First-principles data

An In atom (bonded to 5 O; to 6 O without the defect; 2.54 Å from the defect) at interstitial H (charge +1; as a hydroxyl; nearest metals Ga at 2.3 Å, In at 2.5 Å, In at 2.8 Å, In at 3.1 Å and Zn at 3.2 Å) in a-InGaZnO$_4$ (cooling rate 3 K/ps) was studied in LAK on r2SCAN geometries (remark: such values missed their lab check, which had only other elements; a learned potential made the glass), where its ¹¹⁵In nuclear quadrupole coupling constant (C_Q) equals -126 MHz.